When Ga2Os2LaC (P4/mmm) is calculated with r²SCAN, the lattice constant a is 4.141 Å, the lattice constant c is 5.657 Å, the density is 11.48 g/cm³, the mean distance to the nearest neighbour is 2.347 Å and the mean distance from Ga to its 5 nearest neighbours is 2.582 Å.